Hf2Pb2CGe3 [Pmm2] / HSE06 / theoretical band gap 0.0 eV
MgNi2Al [P4/mmm], +0.75% strain applied along the [110] axis / PBEsol / lowest zone-centre optic mode frequency (negative when imaginary) 170.5 cm^-1
In3AlAs2Sb2 [Cmm2], +1% [010] uniaxial strain, lateral dimensions fixed / PBEsol (remark: without LO-TO splitting) / highest phonon wavenumber at q = 0 (without LO–TO splitting) 304 cm^-1
Rh2PtCu3 [Amm2], shear strain of +2.25% between the [100] and [010] directions / r²SCAN / density of states N(E) averaged over approximately EF ± 0.2 eV 1.083 states/eV per atom / E(ε) − E(0) 2.037 meV atom⁻¹ / shear component of the stress tensor 2.243 GPa